gaseous Ni(dmap) (name: (1-dimethylamino-2-propoxo)nickel) was studied in ωB97M-V//ωB97X-D3(BJ), where its Ni 3d component of the MO emptied upon vertical ionization equals 75 %, its O 2p component of the MO emptied upon vertical ionization equals 19 % and its RMS radius of the orbital vacated by vertical ionization equals 1.2 Å. gaseous Ni(CNMe) (name: (methyl isocyanide)nickel) was studied in ωB97M-V//ωB97X-D3(BJ), where its Ni 3d component of the MO emptied upon vertical ionization equals 68 %, its Ni 4s component of the MO emptied upon vertical ionization equals 29 % and its RMS radius of the orbital vacated by vertical ionization equals 1.2 Å.